Simulation summary

Crystal	Symmetry	Case	Theory	Remark	Result
Sc3PtZn3Si2	P-62m, no. 189	-	BEEF-vdW	-	E_f -0.71 eV atom⁻¹
Al5Sb3Se3	Pmm2, no. 25	-	PET-MAD-S 1.6 (machine-learned potential)	-	lowest Γ-point phonon frequency excluding acoustic modes (imaginary reported as negative) 42.07 cm^-1
YCrSi	P4/nmm, no. 129	-	SevenNet-l3i5 (machine-learned potential)	not the ground state	elastic stiffness c11 121.9 GPa; elastic stiffness c12 68.71 GPa; elastic stiffness c13 79.30 GPa; elastic stiffness c33 81.59 GPa; elastic stiffness c44 -83.32 GPa
ScNi5Al4	P4/mmm, no. 123	-	r2SCAN+rVV10	-	calculated energy gap 0.00 eV
Ga7P3As2Sb2	R3m	-	HSE06 hybrid DFT	-	calculated energy gap 0.31 eV
Rb4H3I	Pm-3m	-	r2SCAN meta-GGA	-	electron band mass 0.55 m_0
MgHfIrAl	F-43m	-	BEEF-vdW	-	E_f -0.61 eV atom⁻¹
anatase-type zirconium dioxide	-	+2.4% equibiaxial strain in (110), other strain components zero	DFT (PBEsol)	-	strain-induced change in total energy 17.74 meV atom⁻¹; mean in-plane normal stress in the tension-positive convention 8.357 GPa
Sc2Zr2FeRuCo2	I4mm	-	HSE06 hybrid DFT	without LO-TO splitting	ω_max(Γ) 316 cm^-1
InGa2AlP4	I-42m, no. 121	-	PBEsol on HSE06 bands+SOC	-	Tr(μ_h)/3 at T = 300 K 159.6 cm²/(V s); 300 K ab-plane hole mobility μ_h 161.0 cm²/(V s); μ_h (∥ c, 300 K) 156.7 cm²/(V s)
Mg3IrNi2In3	P-62m, no. 189	-	r2SCAN+rVV10	-	electronic DOS in a window of about ±0.2 eV centered on the Fermi energy 0.427 states/eV per atom
Cs3K2AuSb2	R-3m, no. 166	+1.2% equibiaxial strain in (0001)	RS-DDH	-	calculated lowest direct bandgap 2.130 eV